| crystal | symmetry | system | theory | remark | result |
|---|---|---|---|---|---|
| ZrSnS₂Te₂ | P3̄m1 | - | PBEsol | doubtful | density of electronic states g(E) within roughly 0.2 eV on either side of the Fermi level 0.345 states/eV per atom |
| Pt₄Cu₃Al | I4/mmm | (001) in-plane biaxial strain of -1% | r²SCAN | - | density of electronic states g(E) within roughly 0.2 eV on either side of the Fermi level 0.388 states/eV per atom; strain energy 0.947 meV/atom; average in-plane stress (tensile positive) -1.319 GPa |
| Nb₄Cr₂IrRh | P4/mmm | - | PBEsol+SOC | - | density of electronic states g(E) within roughly 0.2 eV on either side of the Fermi level 0.721 states/eV per atom |
| beta-niobium hemicarbide | P3̄1m | [112̄0], [11̄00] shear strain component = +2.25% | MS2 | - | density of electronic states g(E) within roughly 0.2 eV on either side of the Fermi level 0.421 states/eV per atom |
| La2FeRu2Ni | C2/m | - | optPBE-vdW | - | density of electronic states g(E) within roughly 0.2 eV on either side of the Fermi level 1.024 states/eV per atom; spin polarization ratio near the Fermi energy -22.33 %; maximum atom-resolved spin moment 2.421 μ_B |
| Sn₅Pb₃Si₂ | Imm2 | (010) in-plane biaxial strain of -3% | MVS | - | density of electronic states g(E) within roughly 0.2 eV on either side of the Fermi level 0.091 states/eV per atom |
| UIn | P4/mmm | - | optB88-vdW | - | density of electronic states g(E) within roughly 0.2 eV on either side of the Fermi level 1.752 states/eV per atom; Fermi velocity averaged over the Fermi surface 2.502 10⁵ m/s; spin polarization ratio near the Fermi energy 33.24 % |
| Y₃Ru₂Zn₄ | C2/m | (001) in-plane biaxial strain of +2% | r²SCAN+D3(BJ)+SOC | - | density of electronic states g(E) within roughly 0.2 eV on either side of the Fermi level 0.612 states/eV per atom |
| Ti5Nb4Al | P4/mmm | - | HSE12 | doubtful: it relaxed to a cell whose proportions differ from the given one's by over 8% | density of electronic states g(E) within roughly 0.2 eV on either side of the Fermi level 0.789 states/eV per atom |
| hexagonal tungsten monocarbide | - | (112̄0) in-plane biaxial strain of -1.5% | HSE06 | - | density of electronic states g(E) within roughly 0.2 eV on either side of the Fermi level 0.095 states/eV per atom; strain energy 14.84 meV/atom; average in-plane stress (tensile positive) -15.61 GPa |
| MgZnSi | P6₃/mmc | - | PBEsol | - | density of electronic states g(E) within roughly 0.2 eV on either side of the Fermi level 0.204 states/eV per atom; shear modulus (VRH average) 26.49 GPa; Young's modulus (Voigt–Reuss–Hill average) 69.69 GPa; c11 151.1 GPa; c12 70.27 GPa; c13 38.87 GPa |
| YNi₂Ge₂ | P4/nmm | - | HSE06 | - | density of electronic states g(E) within roughly 0.2 eV on either side of the Fermi level 0.379 states/eV per atom |
| MgMnSi | P4/nmm | +2.4% uniaxial strain along [001] | MVS | - | density of electronic states g(E) within roughly 0.2 eV on either side of the Fermi level 0.558 states/eV per atom; spin polarization ratio near the Fermi energy -2.67 %; maximum atom-resolved spin moment 2.836 μ_B |
| SnIn₂GeP₄ | Fmm2 | - | LDA | - | density of electronic states g(E) within roughly 0.2 eV on either side of the Fermi level 0.126 states/eV per atom |
| ordered Sn₂.₅Si₀.₅C₂ | R3m | at p = 8 GPa | r²SCAN+rVV10 | doubtful: the k-mesh, or the interpolation on it, may be too coarse | density of electronic states g(E) within roughly 0.2 eV on either side of the Fermi level 0.311 states/eV per atom |
| TiZnCd2 | P4/mmm | on the lattice of TiZnIn2 | HSE03 | - | density of electronic states g(E) within roughly 0.2 eV on either side of the Fermi level 0.402 states/eV per atom; spin polarization ratio near the Fermi energy -28.85 %; maximum atom-resolved spin moment 1.661 μ_B |
| La₄PdAg₃ | Pmm2 | (001) plane strained biaxially by +1.5%, remaining dimensions unchanged | BLYP | - | density of electronic states g(E) within roughly 0.2 eV on either side of the Fermi level 1.047 states/eV per atom |
| PuRh₂Si₂ | I4/mmm | (100) in-plane biaxial strain of +2% | rVV10 | not the ground state | density of electronic states g(E) within roughly 0.2 eV on either side of the Fermi level 1.159 states/eV per atom; spin polarization ratio near the Fermi energy 61.67 %; maximum atom-resolved spin moment 5.038 μ_B |
| theta-TaN | P-6m2 | +4.5% shear strain between [1-100] and [11-20] | optB88-vdW | - | density of electronic states g(E) within roughly 0.2 eV on either side of the Fermi level 0.029 states/eV per atom |
| Fe₃Co₃Pt₄ | P3m1 | - | r²SCAN | - | density of electronic states g(E) within roughly 0.2 eV on either side of the Fermi level 0.790 states/eV per atom; spin polarization ratio near the Fermi energy -48.62 %; maximum atom-resolved spin moment 3.125 μ_B |
| BaHfAs₂ | P6₃/mmc | - | HSE06 | - | density of electronic states g(E) within roughly 0.2 eV on either side of the Fermi level 0.094 states/eV per atom |
| Ca3Ag2Ga | P4/mmm | - | PBEsol | - | density of electronic states g(E) within roughly 0.2 eV on either side of the Fermi level 0.609 states/eV per atom |
| ordered Sr₂Al₂.₅Ga₀.₅ | Amm2 | - | PBEsol | - | density of electronic states g(E) within roughly 0.2 eV on either side of the Fermi level 0.668 states/eV per atom; shear modulus (VRH average) 23.07 GPa; Young's modulus (Voigt–Reuss–Hill average) 57.19 GPa; Poisson's ratio νH in the Hill approximation 0.240; polycrystalline longitudinal sound velocity 4.602 km s⁻¹; transverse sound velocity vt of the polycrystalline aggregate 2.693 km s⁻¹ |
| Co₃Al₄ | I4/mmm | (001) in-plane biaxial strain of -0.75% | r²SCAN | - | density of electronic states g(E) within roughly 0.2 eV on either side of the Fermi level 0.275 states/eV per atom; spin polarization ratio near the Fermi energy -6.80 %; maximum atom-resolved spin moment 1.536 μ_B |
| ZnBi₂ | P6/mmm | - | PBEsol+SOC | - | density of electronic states g(E) within roughly 0.2 eV on either side of the Fermi level 0.574 states/eV per atom |
| SiMnSe₄ | C2/m | (100) in-plane biaxial strain of +0.5% | HSE06 | - | density of electronic states g(E) within roughly 0.2 eV on either side of the Fermi level 0.106 states/eV per atom; spin polarization ratio near the Fermi energy 65.56 %; maximum atom-resolved spin moment 3.735 μ_B |
| AgCo₄ | I4/m | (001) plane strained biaxially by +3%, remaining dimensions unchanged | PBEsol | - | density of electronic states g(E) within roughly 0.2 eV on either side of the Fermi level 1.041 states/eV per atom; spin polarization ratio near the Fermi energy -69.52 %; maximum atom-resolved spin moment 1.702 μ_B; spin-orbit-induced magnetic anisotropy energy (positive for an easy axis) 0.037 meV/atom; magnetocrystalline anisotropy energy per unit volume (positive values favor an easy axis) 0.477 MJ/m³; orbital moment of the most magnetic element 0.091 μ_B |
| Y5N | R-3m | -0.75% uniaxial strain along [1-100] | HSE06 | - | density of electronic states g(E) within roughly 0.2 eV on either side of the Fermi level 0.825 states/eV per atom; strain energy 0.429 meV/atom; uniaxial stress (+ tensile, − compressive) -0.712 GPa |
| ScRh4Al3 | R-3m | on the lattice of ScRh4Ga3 | r²SCAN | - | density of electronic states g(E) within roughly 0.2 eV on either side of the Fermi level 0.249 states/eV per atom; shear modulus (VRH average) 96.33 GPa; Young's modulus (Voigt–Reuss–Hill average) 246.3 GPa; c11 311.6 GPa; c12 119.0 GPa; c13 121.0 GPa |
| FeTi₂Si₂ | P4/mbm | - | PBEsol+SOC | - | density of electronic states g(E) within roughly 0.2 eV on either side of the Fermi level 0.618 states/eV per atom; maximum atom-resolved spin moment 0.935 μ_B; maximum absolute m_orb over all atomic sites 0.016 μ_B |
| Pt₂MnGa | Fm3̄m | - | WC | - | density of electronic states g(E) within roughly 0.2 eV on either side of the Fermi level 0.513 states/eV per atom; Fermi velocity averaged over the Fermi surface 6.105 10⁵ m/s; spin polarization ratio near the Fermi energy -17.39 %; maximum atom-resolved spin moment 3.588 μ_B |
| Ni₂IrPtCu₂Al₂ | P4̄m2 | - | r²SCAN | - | density of electronic states g(E) within roughly 0.2 eV on either side of the Fermi level 0.525 states/eV per atom |